Computed values

Task: estimate the HSE06 ΔSCF on r2SCAN+rVV10 geometries result for an Al atom (in CH3AlCl; bonded to C and Cl, and to 3 O of the surface) of the adsorbed product of the step O-H* + AlMe2Cl → O-AlMeCl* + CH4 on hydroxylated α-Al2O3(0001), with 15.3 bridging OH per nm² (coverage 0.73 per nm²) (remark: its lab check passed, but had no case like this; its calibration, in a metal, may not carry over; the product may have lower forms).
Answer: Al 2p3/2 core-level binding energy (CLBE, from the surface's pre-adsorption vacuum level, aligned to one measured peak) 77.73 eV

Task: estimate the PBEsol ΔSCF on r2SCAN+rVV10 geometries result for a surface Al atom (bonded to 6 Ni and 2 Al, and to N of the adsorbate; 0.2 Å above the adsorbate-free surface's top heavy atom) beside intact adsorbed HNMe2 on clean NiAl(110) slab (areal coverage of 1.08 per square nanometer) (remark: its lab check passed, but had no case like this; its calibration, in a metal, may not carry over).
Answer: Al 2p3/2 BE (vs. EF, one-point calibration to experiment) 72.76 eV

Q: What does RPBE ΔSCF on r2SCAN+rVV10 geometries give for a surface Al atom (bonded to 6 Ru and 4 Al, and to Cl of the adsorbate; level with the adsorbate-free surface's top heavy atom) beside reacted AlMe2Cl (split into C2H6Al (on Ru) and Cl (on Al and Ru)) on bare RuAl(110) (coverage 1.00 per nm²) (remark: its lab check passed, but had no case like this; its calibration, in a metal, may not carry over; other products may be lower)?
A: The Al 2p3/2 BE (vs. EF, one-point calibration to experiment) is 72.46 eV.

Q: What does PBEsol ΔSCF on r2SCAN+rVV10 geometries give for an Al atom (in C2H6Al; bonded to 2 C, and to 2 N of the surface) of reacted AlMe3 (split into C2H6Al (on Al and N) and CH3 (on Al)) on clean AlN(10-10) slab (areal coverage of 1.08 per square nanometer) (remark: its lab check passed, but had no case like this; its calibration, in a metal, may not carry over; other products may be lower)?
A: The Al 2p3/2 core-level binding energy (CLBE, from the surface's pre-adsorption vacuum level, aligned to one measured peak) is 78.46 eV.